Simulation summary

1. Hf2ZrZn9 (R-3m): r2SCAN meta-GGA size of the spin moment per hafnium atom with spin-orbit interaction included 0.32 μ_B, size of the spin moment per zirconium atom with spin-orbit interaction included 0.27 μ_B, net spin magnetisation including spin-orbit coupling 1.64 μB per formula unit
2. CaFeSn₂O₆ (P4₂/nmc): r2SCAN+U size of the spin moment per iron atom with spin-orbit interaction included 3.42 μ_B, net spin magnetisation including spin-orbit coupling 4.00 μB per formula unit
3. ScCr₂HfS₆ (R3): r2SCAN meta-GGA size of the spin moment per chromium atom with spin-orbit interaction included 3.14 μ_B, net spin magnetisation including spin-orbit coupling 7.00 μB per formula unit
4. Cr₂NiPt₆ (Fmmm): r2SCAN meta-GGA size of the spin moment per chromium atom with spin-orbit interaction included 2.76 μ_B, size of the spin moment per nickel atom with spin-orbit interaction included 0.92 μ_B